Task: estimate the r2SCAN+rVV10 result for AuPtW (space group I4mm, No. 107).
Answer: ΔEf 0.00 eV per atom

Task: estimate the r2SCAN+D3(BJ)-ATM result for Ba2Au2Zn (space group Immm).
Answer: ΔEf -0.60 eV per atom

Q: What does PET-MAD-S 1.6 (machine-learned potential) give for AgLuSrSe3 (space group C2/m, No. 12)?
A: The ΔEf is -1.70 eV per atom.

Task: estimate the PBEsol+D3(BJ) result for Au3K3P2 (space group R-3m, No. 166).
Answer: ΔEf -0.43 eV per atom

Task: estimate the hybrid DFT (HSE06) result for MnCu2Ba2O2Se2 (space group I4/mmm, No. 139).
Answer: ΔEf -1.65 eV per atom

Q: What does DFT-PBEsol give for WMoGa2O8F2 (space group P-4m2, No. 115)?
A: The ΔEf is -2.11 eV per atom.

Q: What does optPBE-vdW give for CaPtIn5 (space group P4/mmm)?
A: The ΔEf is -0.39 eV per atom.

Q: What does PET-OMat-S (machine-learned potential) give for BaCu2TiS3Se (space group P1)?
A: The ΔEf is -1.08 eV per atom.

Task: estimate the r2SCAN-L result for Pd4Nb (space group I4/m, No. 87).
Answer: ΔEf -0.33 eV per atom

Q: What does WC give for AgYTeSe (space group Cmm2, No. 35) (remark: doubtful: it includes the strain energy of another functional's geometry)?
A: The ΔEf is -1.06 eV per atom.

Q: What does DFT (r2SCAN) give for ZnGePAs (space group R3m, No. 160)?
A: The ΔEf is -0.21 eV per atom.

Task: estimate the DFT (r2SCAN) result for Ga3AlN3As (space group Cm).
Answer: ΔEf -0.54 eV per atom